First-principles data

Within optB88-vdW, trigonal W₂Mo₂SeTe₇ (P3m1) ((0001) in-plane biaxial strain of -1%) is found to have a calculated VBM–CBM gap of 0.5 eV.